crystal; case; theory; remark; result
N-doped (11-23)[1-100] symmetric tilt GB in hcp Ru; one solute atom per 0.83 nm²; RPBE; the same calculation in r2SCAN missed its lab check; segregation energy from an interstitial site in bulk Ru (negative if bound) (most stable site) -1.42 eV
Si nitride Si-N bond cleavage by H3PO4 + H3O⁺ (Si(OH)3-N(SiH3)2 cluster, water as solvent); 3 further explicit waters, etchant at 1 mol/L, its parts already together, associative path; ωB97M-V/SMD//B3LYP-D4; "this method missed its lab check; ωB97M-V's Si-N barriers are far below those from measured etch rates"; "Gibbs energy barrier at 25 °C (largest rise from the reactants or any minimum reached first) 49.9 kJ/mol; log10 of the Eyring rate per bond in s⁻¹ (25 °C, 1 mol/L of preassociated etchant) 4.1"
amorphous 2:1:2 indium-gallium-zinc oxide; "O atom (neighbours Ga at 1.85 Å (which has 4 O), Ga at 1.87 Å (4 O), Zn at 2.09 Å (3 O); 3.16 Å from the defect) at an O vacancy (charge 0; the missing O was bonded to 1 In, 1 Ga and 2 Zn; nearest metals Zn at 1.6 Å, Ga at 1.8 Å, Zn at 1.8 Å, In at 2.9 Å and Zn at 3.4 Å), 1 eV broadening, energy scale calibrated to ZnO's measured peak"; LAK with a full core hole on r2SCAN geometries; "such values missed their lab check; a learned potential made the glass"; "onset of the O K-edge absorption (where the cross-section reaches 0.25 Mb) 532.43 eV; centroid of the O K-edge absorption (over 528 to 548 eV) 538.40 eV; peak energy of the O K-edge absorption (1st of 4 peaks) 534.0 eV; peak energy of the O K-edge absorption (2nd of 4 peaks) 536.6 eV; peak energy of the O K-edge absorption (3rd of 4 peaks) 538.5 eV; peak energy of the O K-edge absorption (4th of 4 peaks) 543.8 eV"
amorphous SiO2 with 4.1 OH per nm²; "MoCl5 adsorbed on a full inhibitor layer of CF3COOH (bound by CF3COOH + OH* → C2O2F3* + H2O; 3.4 per nm²), 1.45 nm² cell, gas at 10 Pa"; transition-state theory on optB88-vdW//r2SCAN+rVV10; "not checked against measurements; one patch of a glass that a learned potential made; the slab has a lower form; with estimated vibrations"; log10 of the equilibrium fractional coverage by the intact molecule, ignoring reactions (400 °C) -8.3